Calculated properties

crystal  symmetry  system  method  result
Bi1 Br6 In1 Rb2  R3  -  r2SCAN  calculated smallest valence-to-conduction band gap at the same k-point 1.692 eV
Bi1 H1 K1 Tl1  P3m1  lattice parameters set to KInBiH values  r2SCAN  single-crystal elastic constant C44 11.24 GPa; ν_H 0.274; polycrystalline longitudinal sound velocity 2.349 km/s; aggregate shear-wave velocity V_S 1.311 km/s; Debye temperature from elastic constants 141.0 K